{"compound": "uncovered W(110) vs. NH2/NH-terminated amorphous Si3N4 (4.3 and 4.3 per nm² respectively)", "system": "initial uptake of tetrakis(dimethylamido)hafnium after the inhibitor N,N-dimethylaniline (100 Pa; a layer with a one-molecule gap in each cell wherever it stays), precursor pressure at the surface 10 Pa", "method": "transition-state theory on optB88-vdW//r2SCAN+rVV10 (no better than guessing on published processes)", "remark": "r2SCAN+rVV10 missed its lab check on sticking probabilities; first steps on ideal surfaces, not a film's selectivity; one patch of a glass that a learned potential made; the slab has a lower form; this approach missed its lab check on selectivity; uptake on W(110) is rough", "log10 of the uptake rate on W(110) over that on Si3N4 (150 °C)": -5.0, "log10 of the uptake rate on W(110) over that on Si3N4 (250 °C)": -4.4, "log10 of the uptake rate on W(110) over that on Si3N4 (350 °C)": -3.7}